According to LDA, MgBeSi2As4 (I-4) has a longitudinal sound speed in the polycrystalline material of 5.720 km s⁻¹, an isotropic aggregate VS of 3.196 km s⁻¹ and a θD from elastic constants of 386.7 K.
At the HSE06 level, CoIrPt8 (P4/m) shows a theoretical bandgap of 0.00 eV.
According to PBEsol, Ba2Au2Sn (Immm) (+1.5% biaxial strain in the (100) plane) has an average volume per atom of 29.5 Å³/atom.
According to SevenNet-l3i5 (machine-learned potential), ordered BeS0.2Te0.8 (R3m) has a lowest optical phonon frequency at Γ (imaginary shown as negative) of 44.87 cm-1.